DFT results

Within r²SCAN molecular dynamics, the recoil ejection of H from the surface of diamond(100)-(2×1), with one H on each dimer atom (kick along the outward normal to the H atom, which has 1 H-C bond to the surface and is outermost, 1.01 nm² cell at 0 K, one trajectory after a recoil of 4.908 eV) is found to have an attractive force drawing H back to the surface after 1.88 fs of 4.16 eV/Å, an attractive force drawing H back to the surface after 4.46 fs of 2.88 eV/Å, an attractive force drawing H back to the surface after 8.46 fs of 0.83 eV/Å and an attractive force drawing H back to the surface after 14.17 fs of 0.32 eV/Å.